Simulation summary

| compound | symmetry | system | theory | result |
|---|---|---|---|---|
| tetragonal Cr2CoCuTe6 | P-4m2, tetragonal | - | r²SCAN+rVV10 | density 6.74 g/cm³; energy above competing phases 29 meV/atom; cohesive energy 3.47 eV/atom; states at Fermi level 0.36 per eV per atom |
| orthorhombic Ta4Ga5O8 | Cmcm, orthorhombic | no spin | r2SCAN | density 7.86 g/cm³; cohesive energy 5.97 eV/atom; states at Fermi level 0.131 per eV per atom |
| TiPtGa | P63/mmc | - | r2SCAN | density 11.32 g/cm³; energy above competing phases 17 meV/atom; cohesive energy 5.28 eV/atom; states at Fermi level 0.42 per eV per atom |
| trigonal Sn2ZnSb2 | P3m1, trigonal | - | r²SCAN+rVV10 | density 6.23 g/cm³; energy above competing phases 130 meV/atom; cohesive energy 2.78 eV/atom; states at Fermi level 0.21 per eV per atom |